First-principles data

When RbYS2 [P6_3/mmc, hexagonal] (ε_biax = +0.75% in the (10-10) plane) is calculated with HSE06 hybrid DFT, the lowest zone-center optical phonon frequency (negative if imaginary) is 43.61 1/cm.

We ran HSE06 hybrid DFT on D023 Pd3In (uniaxial [001] strain of -1%) and found that its lowest zone-center optical phonon frequency (negative if imaginary) is 103.8 1/cm.

We ran WC on TaW2N3 [P4/mmm, tetragonal] and found that its lowest zone-center optical phonon frequency (negative if imaginary) is 127.3 1/cm.

When NiPtAl2 [P4/mmm, tetragonal] (uniaxial [001] strain of +1.6%) is calculated with HSE06 hybrid DFT, the lowest zone-center optical phonon frequency (negative if imaginary) is 86.38 1/cm.

When La4Y2O9 [P-3m1, trigonal] is calculated with MACE-MPA-0 (machine-learned potential), the lowest zone-center optical phonon frequency (negative if imaginary) is 48.25 1/cm.

When In2AlAs2Sb [Cm, monoclinic] is calculated with DFT (PBEsol), the lowest zone-center optical phonon frequency (negative if imaginary) is 44.64 1/cm, the lattice thermal conductivity at 300 K, averaged over x, y and z is 10.90 W m-1 K-1 and the orientation-averaged phonon thermal conductivity at 300 K for isotopically pure material is 10.93 W m-1 K-1.

We ran PET-OMat-S (machine-learned potential) on PdAgAl2 [P4/mmm, tetragonal] and found that its lowest zone-center optical phonon frequency (negative if imaginary) is 76.42 1/cm.

We ran r2SCAN meta-GGA on Tl2PdHgCl6 [C2/m, monoclinic] and found that its lowest zone-center optical phonon frequency (negative if imaginary) is 27.50 1/cm, its mean high-frequency relative permittivity is 4.029 and its zero-frequency electronic refractive index (directional average) is 2.007.